Calculated properties

When the (As_Si–F_O) defect complex in α-quartz SiO2 (lowest-energy configuration for each charge state) is calculated with r2SCAN meta-GGA (remark: the pair may not be bound; not checked against measurements), the relaxation volume (charge state +2, electron reservoir at the VBM) is -12.8 Å^3, the charge-state +2 relaxation volume, Fermi level pinned to the conduction band edge is 17.0 Å^3, the formation energy shift per percent of tensile biaxial (001) strain, q = +2, at E_F = E_V is 71 meV/%, the dE_f/dε for uniaxial stress ∥ [100] (ε > 0 in tension, q = +2, E_F = E_VBM, min. over orientations) is -21 meV/% and the max. dE_f/dε over orientations (uniaxial stress ∥ [100], tensile ε > 0, q = +2, E_F = E_VBM) is 76 meV/%. We ran PBE0-D3(BJ)//ωB97X-D3(BJ) on the gas-phase dissociation MoFCl4 → MoFCl3 + Cl (remark: not checked against measurements) and found that its bond dissociation energy D_0 is 2.09 eV.